Formula  System  Method  Smallest distance between an magnesium atom and any ruthenium atom [Å]  net Bader charge of the Mg solute atom [e]  Grain boundary expansion relative to the clean boundary, measured along the boundary normal [Å]
Mg-doped (10-12)[1-210] symmetric tilt grain boundary in hcp Ru  on Ru sites, solute coverage 1.46 atoms/nm²  r2SCAN  2.63  1.60  0.04